When PbSi2Ge3 [P3m1] (on the lattice of SnSi2Ge3) is calculated with DFT-PBEsol, the average DOS within approximately ±0.4 eV of the Fermi level is 0.210 states/eV per atom. When cubic Sn₇InNi₄ [P-43m] is calculated with DFT-PBEsol (remark: doubtful), the average DOS within approximately ±0.4 eV of the Fermi level is 0.410 states/eV per atom and the energy relative to the composition-weighted average of NiSn₂ and NiIn₂ in their Fm-3m forms is -11.83 meV per atom. We ran HISS on Y3AlN [Pm-3m] and found that its average DOS within approximately ±0.4 eV of the Fermi level is 0.340 states/eV per atom and its largest normal-mode wavenumber at the simulation cell's Brillouin-zone center is 441.9 1/cm. We ran GAM on tetragonal ZnMnY₂C [P4/mmm] and found that its average DOS within approximately ±0.4 eV of the Fermi level is 0.710 states/eV per atom, its spin polarization near EF is 10.28 % and its maximum atom-resolved spin moment is 3.569 μB. When monoclinic VTeSe [P2/m] is calculated with PBEsol+SOC, the average DOS within approximately ±0.4 eV of the Fermi level is 0.801 states/eV per atom, the maximum atom-resolved spin moment is 1.139 μB and the maximum absolute site-resolved orbital moment m_orb is 0.007 μB. When monoclinic TaMg₅O₆ [C2/m] is calculated with vdW-DF2 (remark: doubtful: a missing or small moment may come from starting with too little spin, or none), the average DOS within approximately ±0.4 eV of the Fermi level is 0.492 states/eV per atom. We ran HSEsol on monoclinic Ni₄Y₃La [Cm] and found that its average DOS within approximately ±0.4 eV of the Fermi level is 0.537 states/eV per atom and its energy relative to the composition-weighted average of LaNi and YNi in their Cmcm forms is 4.853 meV per atom. We ran DFT-HSE06 on rhombohedral AuNi [R-3m] and found that its average DOS within approximately ±0.4 eV of the Fermi level is 0.243 states/eV per atom, its spin polarization near EF is 1.37 % and its maximum atom-resolved spin moment is 1.244 μB. When bcc wolfram is calculated with MN15-L, the average DOS within approximately ±0.4 eV of the Fermi level is 0.444 states/eV per atom. We ran DFT-PBEsol on tetragonal Al₄Ga₃InLa₂Ba₂ [I4mm] and found that its average DOS within approximately ±0.4 eV of the Fermi level is 0.728 states/eV per atom, its isotropic shear modulus μ (Hill approximation) is 21.57 GPa, its modulus of elasticity (Hill average) is 53.42 GPa, its single-crystal elastic constant C11 is 86.15 GPa, its single-crystal elastic constant C12 is 5.25 GPa and its single-crystal elastic constant C13 is 23.44 GPa. When orthorhombic Ni₂LiAsP [Cmcm] is calculated with DFT (LDA), the average DOS within approximately ±0.4 eV of the Fermi level is 0.526 states/eV per atom. We ran DFT-HSE06 on AlZr₃C₂ MAX phase and found that its average DOS within approximately ±0.4 eV of the Fermi level is 0.218 states/eV per atom.